{"formula": "hexagonal LuRu3B2", "sg": "P6/mmm", "xc": "r²SCAN + SOC", "remark": "not checked against measurements; the phonons aren't converged; the lattice has imaginary phonons at 295 K in one or more functionals", "a-axis ρ₀λ figure of merit in the constant-mean-free-path approximation [×10⁻¹⁶ Ω m²]": 13.9, "c-axis ρ₀λ figure of merit in the constant-mean-free-path approximation [×10⁻¹⁶ Ω m²]": 8.61, "directionally averaged resistivity–mean free path product, constant-λ approximation [×10⁻¹⁶ Ω m²]": 11.5}
{"formula": "SnMo6S8 Chevrel phase", "case": "DFT-r2SCAN optimised crystal structure", "xc": "DFT-PBEsol", "a-axis ρ₀λ figure of merit in the constant-mean-free-path approximation [×10⁻¹⁶ Ω m²]": 32.3, "c-axis ρ₀λ figure of merit in the constant-mean-free-path approximation [×10⁻¹⁶ Ω m²]": 25.7, "ratio λ/⟨σ⟩ of mean free path to direction-averaged conductivity (constant λ) [×10⁻¹⁶ Ω m²]": 29.7}
{"formula": "Al8Mo3", "sg": "C2/m", "case": "r2SCAN structure, axes b < a < c", "xc": "r²SCAN + SOC", "remark": "its Fermi surface is small, so slight doping could change this greatly; it has a gap, or nearly one, in some functional, so may be no metal", "ratio λ/⟨σ⟩ of mean free path to direction-averaged conductivity (constant λ) [×10⁻¹⁶ Ω m²]": 456}
{"formula": "tetragonal Lu2Pd2Pb", "sg": "P4/mbm", "case": "DFT-r2SCAN optimised crystal structure", "xc": "r²SCAN + SOC", "a-axis ρ₀λ figure of merit in the constant-mean-free-path approximation [×10⁻¹⁶ Ω m²]": 19.8, "c-axis ρ₀λ figure of merit in the constant-mean-free-path approximation [×10⁻¹⁶ Ω m²]": 11.3, "ratio λ/⟨σ⟩ of mean free path to direction-averaged conductivity (constant λ) [×10⁻¹⁶ Ω m²]": 15.8}
{"formula": "orthorhombic NaPd3Si2", "sg": "Imm2", "case": "r2SCAN-optimized geometry with lattice parameters c < a < b", "xc": "r²SCAN + SOC", "a-axis ρ₀λ figure of merit in the constant-mean-free-path approximation [×10⁻¹⁶ Ω m²]": 33.2, "product of bulk resistivity and electron mean free path for current along b, with constant mean free path [×10⁻¹⁶ Ω m²]": 25.7, "c-axis ρ₀λ figure of merit in the constant-mean-free-path approximation [×10⁻¹⁶ Ω m²]": 28.6, "ratio λ/⟨σ⟩ of mean free path to direction-averaged conductivity (constant λ) [×10⁻¹⁶ Ω m²]": 28.8}
{"formula": "AuCu3-type MgPd3", "case": "DFT-r2SCAN optimised crystal structure", "xc": "r²SCAN + SOC", "resistivity–mean free path product, constant-λ approximation [×10⁻¹⁶ Ω m²]": 8.46}
{"formula": "hexagonal ScNiSn", "sg": "P-62m", "case": "DFT-r2SCAN optimised crystal structure", "xc": "DFT-PBEsol", "a-axis ρ₀λ figure of merit in the constant-mean-free-path approximation [×10⁻¹⁶ Ω m²]": 133, "c-axis ρ₀λ figure of merit in the constant-mean-free-path approximation [×10⁻¹⁶ Ω m²]": 10.1, "ratio λ/⟨σ⟩ of mean free path to direction-averaged conductivity (constant λ) [×10⁻¹⁶ Ω m²]": 26.2}
{"formula": "tetragonal Y2Ni2In", "sg": "P4/mbm", "case": "DFT-r2SCAN optimised crystal structure", "xc": "r²SCAN + SOC", "a-axis ρ₀λ figure of merit in the constant-mean-free-path approximation [×10⁻¹⁶ Ω m²]": 18.1, "c-axis ρ₀λ figure of merit in the constant-mean-free-path approximation [×10⁻¹⁶ Ω m²]": 12.6, "ratio λ/⟨σ⟩ of mean free path to direction-averaged conductivity (constant λ) [×10⁻¹⁶ Ω m²]": 15.8}
{"formula": "monoclinic AgAuTe4", "sg": "P2/c", "case": "r²SCAN geometry, b < a < c setting", "xc": "LAK", "remark": "without dispersion, so weakly bound layers or chains may lie too far apart; its Fermi surface is small, so slight doping could change this greatly; it has a gap, or nearly one, in some functional, so may be no metal", "ratio λ/⟨σ⟩ of mean free path to direction-averaged conductivity (constant λ) [×10⁻¹⁶ Ω m²]": 2490}
{"formula": "CaCu5-type SrCu5", "xc": "TASK", "remark": "not checked against measurements", "a-axis ρ₀λ figure of merit in the constant-mean-free-path approximation [×10⁻¹⁶ Ω m²]": 15.6, "c-axis ρ₀λ figure of merit in the constant-mean-free-path approximation [×10⁻¹⁶ Ω m²]": 7.02, "directionally averaged resistivity–mean free path product, constant-λ approximation [×10⁻¹⁶ Ω m²]": 11.1}
{"formula": "tetragonal CaAu2Si2", "sg": "I4/mmm", "case": "DFT-r2SCAN optimised crystal structure", "xc": "DFT-r2SCAN", "a-axis ρ₀λ figure of merit in the constant-mean-free-path approximation [×10⁻¹⁶ Ω m²]": 16.3, "c-axis ρ₀λ figure of merit in the constant-mean-free-path approximation [×10⁻¹⁶ Ω m²]": 12.8, "ratio λ/⟨σ⟩ of mean free path to direction-averaged conductivity (constant λ) [×10⁻¹⁶ Ω m²]": 14.9}
{"formula": "AlB2-type niobium diboride", "sg": "P6/mmm", "xc": "DFT-HSE06", "remark": "not checked against measurements", "a-axis ρ₀λ figure of merit in the constant-mean-free-path approximation [×10⁻¹⁶ Ω m²]": 6.07, "c-axis ρ₀λ figure of merit in the constant-mean-free-path approximation [×10⁻¹⁶ Ω m²]": 5.94, "directionally averaged resistivity–mean free path product, constant-λ approximation [×10⁻¹⁶ Ω m²]": 6.03}
{"formula": "monoclinic Mg3Co2Ga7", "sg": "C2/c", "case": "r²SCAN meta-GGA geometry, axes labelled b, c, a from longest to shortest", "xc": "r²SCAN + SOC", "ratio λ/⟨σ⟩ of mean free path to direction-averaged conductivity (constant λ) [×10⁻¹⁶ Ω m²]": 20.9}
{"formula": "ZrRu2", "sg": "P63/mmc", "case": "r2SCAN structure", "xc": "r²SCAN + SOC", "a-axis ρ₀λ figure of merit in the constant-mean-free-path approximation [×10⁻¹⁶ Ω m²]": 18.6, "c-axis ρ₀λ figure of merit in the constant-mean-free-path approximation [×10⁻¹⁶ Ω m²]": 13.3, "ratio λ/⟨σ⟩ of mean free path to direction-averaged conductivity (constant λ) [×10⁻¹⁶ Ω m²]": 16.4}
{"formula": "cubic Ni2NbAl", "sg": "Fm-3m", "case": "DFT-r2SCAN optimised crystal structure", "xc": "r²SCAN + SOC", "remark": "the lattice has imaginary phonons at 295 K in one or more functionals", "resistivity–mean free path product, constant-λ approximation [×10⁻¹⁶ Ω m²]": 12.6}
{"formula": "rhombohedral Ca3Ag2Al7", "sg": "R-3m", "case": "DFT-r2SCAN optimised crystal structure", "xc": "DFT-HSE06", "a-axis ρ₀λ figure of merit in the constant-mean-free-path approximation [×10⁻¹⁶ Ω m²]": 13.1, "c-axis ρ₀λ figure of merit in the constant-mean-free-path approximation [×10⁻¹⁶ Ω m²]": 26.4, "ratio λ/⟨σ⟩ of mean free path to direction-averaged conductivity (constant λ) [×10⁻¹⁶ Ω m²]": 15.8}